sodium chromium chloride (Na2CrCl6) (space group P21/c) by r2SCAN+U => Cr–Cl nearest-neighbor distance 2.28 Å, Na–Cl nearest-neighbor distance 2.79 Å
Ca4Mg3FeSi8O24 (space group P1) by r2SCAN+U => Si–O nearest-neighbor distance 1.59 Å, Mg–O nearest-neighbor distance 2.04 Å, Fe–O nearest-neighbor distance 2.05 Å, Ca–O nearest-neighbor distance 2.32 Å
cesium strontium iron bromide (Cs2SrFeBr6) (space group C2/m) by r2SCAN+U+rVV10 => Fe–Br nearest-neighbor distance 2.67 Å, Sr–Br nearest-neighbor distance 2.97 Å, Cs–Br nearest-neighbor distance 3.74 Å
La3AgIn2 (space group P4/mmm) by r2SCAN meta-GGA => La–Ag nearest-neighbor distance 3.32 Å, La–In nearest-neighbor distance 3.41 Å